* CH2CHCH2O* dissociation to CH2CHCH2* + O* at the (111) surface of copper: optB88-vdW//rev-vdW-DF2 (remark: not checked against measurements) reaction energy (each species adsorbed separately) 0.24 eV
* AlN(10-10) (clean surface), etch step SF4(g) → 2 F (each on 1 Al) + SF2 (on 1 N) (SF4 breaking its S-F bond), computational cell spanning 0.93 nm² in the surface plane: r2SCAN+rVV10 (remark: not checked against measurements) reaction energy (from the separated reactants to the product) -6.06 eV
* reaction Ru(acac)3* + H* → Ru(acac)2* + Hacac* on Ru(0001), Hacac: acetylacetone (enol), acac: acetylacetonate: optB88-vdW//rev-vdW-DF2 (remark: this method puts whole depositions too far uphill; an adsorbed state has a lower form, perhaps behind a barrier) reaction energy (each species adsorbed separately) -1.08 eV
* hydroxylated wurtzite ZnO(0001), with 5.6 bridging OH per nm², reaction SiMe3(NMe2) → SiMe3* + NMe2* (SiMe3(NMe2) = (dimethylamino)trimethylsilane), 1.08 nm² cell: rev-vdW-DF2//r2SCAN+rVV10 (remark: not checked against measurements; other bonds change too; the polar slab has an unscreened field) reaction energy (from the separated reactants to the adsorbed products, with the surface annealed) -1.59 eV
* the reaction Ta(NH)Br* + H* → Ta(NH)* + HBr* on N-terminated ε-TaN(10-11): r2SCAN+rVV10//rev-vdW-DF2 (remark: this method puts whole depositions too far uphill) reaction energy (each species adsorbed separately) 3.17 eV
* reaction Mo((CH3)3CNH)((CH3)3CN)(NH3)* → Mo((CH3)3CNH2)((CH3)3CN)(NH2)* on Mo/N-terminated β-Mo2N(001): rev-vdW-DF2 (remark: this method puts whole depositions too far uphill; the program warned about an electronic state) reaction energy (each species adsorbed separately) -0.02 eV
* reaction Ti(CH3CH(CH3)O)(NH)* → Ti(CH3CH(CH3)O)N* + H* on N/Ti-terminated TiN(100): optB88-vdW//rev-vdW-DF2 (remark: this method puts whole depositions too far uphill) reaction energy (each species adsorbed separately) 0.94 eV
* amorphous Si3N4 with surface densities of 4.3 NH2 and 4.3 NH per nm², reaction N-H* + MoCl5 → N-MoCl4* + HCl at a full inhibitor layer of CF3C2H4SH (bound by CF3C2H4SH + NH2* → C3H4SF3* + NH3; 3.4 per nm²), less one molecule per cell,, cell footprint 1.16 nm²: HSE06-D3(BJ)//r2SCAN+rVV10 (remark: not checked against measurements; its edge-sharing tetrahedra may be unusually reactive; one patch of a glass that a learned potential made; the reference layer relaxed to a lower form; the slab has a lower form) reaction energy (from the separated reactants to the separated products) -0.29 eV
* hydroxylated monoclinic HfO2(-111), with 2.3 terminal OH and 2.3 bridging OH per nm², reaction O-Hf(NEtMe)3* + OH → O-Hf(NEtMe)2(OH)* + NEtMe (ligand's substitution by a radical; following O-H* + Hf(NEtMe)4 → O-Hf(NEtMe)3* + HNEtMe; the grafted Hf is bonded to two O of the surface), 1.31 nm² cell: RPBE//r2SCAN+rVV10 (remark: not checked against measurements) reaction energy (from the separated reactants to the separated products) -3.02 eV, reaction energy (from the separated reactants to the separated products, at the best site found) -2.92 eV
* reaction Rh(MeCp)* → Rh(cyclo[C(CH2)CHCHCHCH])* + H* on Rh(111): optB88-vdW//rev-vdW-DF2 (remark: this method puts whole depositions too far uphill) reaction energy (each species adsorbed separately) -0.08 eV
* CH3CH2C(O)CCHC* dissociation to CH3CHC(O)CCHC* + H* at the (110) surface of molybdenum: RPBE//rev-vdW-DF2 (remark: not checked against measurements) reaction energy (each species adsorbed separately) -0.02 eV
* AlH(CH3)2Cl* → Al(CH3)2Cl* + H* on the Al-terminated Al3Ti(110) surface: r2SCAN+rVV10//rev-vdW-DF2 (remark: this method puts whole depositions too far uphill; an adsorbate has partly split) reaction energy (each species adsorbed separately) 0.28 eV